{"formula": "w-aluminum nitride", "case": "Mg–Ti complex (MgAl–TiAl), charge +1, spin 1/2, about Cs symmetry, nucleus: Al with 4 N at 1.87 to 1.91 Å, 1.91 Å from the atom with the most spin", "xc": "HSE06 hybrid DFT", "remark": "the isotropic part lacks core polarization", "smallest-magnitude principal component of A(²⁷Al) [MHz]": -24.5, "²⁷Al principal hyperfine constant A_ii (middle in magnitude) [MHz]": -27.7, "aluminum-27 A-tensor principal value with the largest magnitude [MHz]": -28.8}